Calculated properties

Q: What does r²SCAN, with independent particles give for cubic Pd3Ni3La6P16S (P-43n) (gap: HSE06, wavelength: 248, period: 100, width: 30, height: 150)?
A: The Re(ñ) of the film at 248 nm is 2.35 and the film k at 248 nm is 2.20.

Task: estimate the HSE06+D3 result for orthorhombic GaCdKAs2 (Pnma).
Answer: theoretical minimum direct band gap 0.47 eV, ρ_calc 5.10 g cm⁻³ and energy relative to competing phases 46 meV atom⁻¹

Task: estimate the HSE06 result for hexagonal Nb3AlO6 (P6322) (temperature: 300).
Answer: lattice thermal conductivity along the most conductive direction at room temperature from the Boltzmann transport equation with HSE06 28.30 W m⁻¹ K⁻¹, κ_L,avg (300 K, isotopically pure, BTE, HSE06) 23.10 W m⁻¹ K⁻¹, fraction of the scattering of heat-carrying phonons arising from four-phonon (4ph) processes in an HSE06 Boltzmann transport calculation at room temperature 1.8 %, κ-weighted median phonon MFP (HSE06, BTE, 300 K) 44.9 nm, lattice thermal conductivity along the a axis at room temperature from the Boltzmann transport equation with HSE06 28.30 W m⁻¹ K⁻¹ and HSE06 phonon thermal conductivity in the b direction at room temperature from Boltzmann transport theory 28.30 W m⁻¹ K⁻¹

Q: What does r²SCAN give for hexagonal osmium monoboride?
A: The magnetization M is 0.0 Bohr magnetons per atom.

Q: What does r²SCAN+U give for orthorhombic VLa3O6 (Cmc21)?
A: The mean atomic volume is 16 Å^3/atom.

Q: What does r²SCAN give for Nb2In7N (P-3m1)?
A: The mean atomic volume is 22 Å^3/atom.

Q: What does GGA-PBEsol give for hexagonal NbSc3P4 (P63/mmc)?
A: The mean atomic volume is 17 Å^3/atom.

Task: estimate the Boltzmann equation in PET-MAD, on a structure that the potential relaxed and DFT didn't result for TiSn3O8 (Immm) (temperature: 300).
Answer: mean lattice thermal conductivity κ_L at room temperature (BTE, machine learning potential) 21.17 W m⁻¹ K⁻¹, largest eigenvalue of the κ_l tensor at room temperature (MLIP + BTE) 27.45 W m⁻¹ K⁻¹, MLIP-BTE phonon thermal conductivity at room temperature, minimised over all directions 16.15 W m⁻¹ K⁻¹, lattice thermal conductivity anisotropy ratio κ_max/κ_min at room temperature (BTE, machine-learned potential) 1.70, orientation-averaged phonon thermal conductivity at room temperature excluding phonon-isotope scattering (BTE with MLIP force constants) 21.76 W m⁻¹ K⁻¹ and mean ratio of phonon linewidth to phonon frequency at room temperature from the Boltzmann equation with MLIP force constants 1.30 %

Task: estimate the r²SCAN, from the optical spectrum result for hexagonal ScBa3Te5 (P63/mcm).
Answer: Drude plasma frequency 2.69 eV

Task: estimate the r²SCAN+rVV10 result for triclinic ZnCd2BeAs8 (P1).
Answer: mean atomic volume 24 Å^3/atom

Q: What does HSE06 give for orthorhombic barium tetratitanate (Pmmn)?
A: The lattice thermal conductivity along the most conductive direction at room temperature from the Boltzmann transport equation with HSE06 is 3.31 W m⁻¹ K⁻¹.

Task: estimate the r²SCAN result for monoclinic Ru2ZrY4N (C2/c) (spin-orbit: if heavy).
Answer: lowest principal value of ρ_e-ph at room temperature from r2SCAN with any correction for spin-orbit interaction 77.18 uOhm cm, ρ_max/ρ_min over directions (r2SCAN, SOC-corrected where applicable) 3.10, r2SCAN Ziman electron-phonon resistivity at 77 K, SOC-corrected where applicable 19.51 uOhm cm, temperature coefficient of the phonon-limited resistivity at room temperature (r2SCAN, with any spin-orbit correction) 0.359 % per K, Drude relaxation time at room temperature (r2SCAN, with any spin-orbit correction) 10.8 fs and Drude plasma energy at the r2SCAN level, with any correction for the spin-orbit interaction 2.00 eV

Task: estimate the r²SCAN result for the (001) surface of ZnSc12N13 (I4/m).
Answer: γ_surf 1.3 J m-2

Q: What does r²SCAN give for trigonal Mg6Sc2N (P-3m1)?
A: The ΔE_f is -0.5 eV atom⁻¹.

Task: estimate the r²SCAN+rVV10 result for the (110) surface of LiBe5NOF12 (Cm) (remark: may be polar).
Answer: γ_surf 0.3 J m-2

Q: What does r²SCAN+U give for FeO (Ama2)?
A: The ρ_calc is 5.91 g cm⁻³ and the energy relative to competing phases is 167 meV atom⁻¹.
When FeO (wüstite, NaCl type, Fm-3m) is measured, the density is 5.7 g/cm³ (iron-deficient Fe1-xO).

Task: estimate the r²SCAN result for rhombohedral Al2SiC (R3m).
Answer: ρ_calc 2.78 g cm⁻³, energy relative to competing phases 160 meV atom⁻¹, cohesive energy of the solid 4.86 eV atom⁻¹ and DOS at E_F 0.32 per eV per atom

Q: What does r²SCAN+U+rVV10 give for orthorhombic Cu2CaO3 (Pmmn)?
A: The ρ_calc is 5.09 g cm⁻³ and the energy relative to competing phases is 41 meV atom⁻¹.

Q: What does r²SCAN give for an orthorhombic Ga2BeO4(110) slab (Pnma)?
A: The γ_surf is 1.7 J m-2.

Task: estimate the r²SCAN result for the (0001) surface of CrRh3 (P63/mmc).
Answer: work function 5.0 eV

Task: estimate the r²SCAN+rVV10 result for a monoclinic Sb4As3Se(001) slab (Pm).
Answer: γ_surf 0.3 J m-2

Task: estimate the r²SCAN result for hexagonal WErB4 (P6/mmm).
Answer: phonon mean-free-path at a normalised accumulated thermal conductivity of 0.5 at room temperature (Peierls–Boltzmann equation, r²SCAN) 91.1 nm and 4-phonon to total scattering rate ratio for heat-carrying modes (phonon BTE, r2SCAN, 300 K) 9.6 %

Task: estimate the DD-RSH-CAM with spin-orbit coupling result for rhombohedral Ga7AsN6 (R3).
Answer: theoretical excess of the smallest direct bandgap over the fundamental bandgap at the DD-RSH-CAM level 0.00 eV

Q: What does Boltzmann equation in r²SCAN give for 4H-SiC (P63mc) (temperature: 300)?
A: The κ_l,avg (300 K, phonon BTE, r2SCAN) is 395.11 W m⁻¹ K⁻¹, the r2SCAN phonon thermal conductivity κ_ph in the direction of poorest heat conduction at room temperature is 334.2 W m⁻¹ K⁻¹, the max/min LTC anisotropy at room temperature (DFT-r2SCAN + BTE) is 1.27, the average frequency-normalised phonon linewidth at room temperature (Boltzmann transport, r2SCAN) is 0.13 % and the Wigner coherence term as a fraction of the total lattice thermal conductivity at room temperature (r2SCAN, Boltzmann transport) is 0.08 %.
In experiments on SiC (P63mc), the thermal conductivity is 5 W/(cm K) (4H).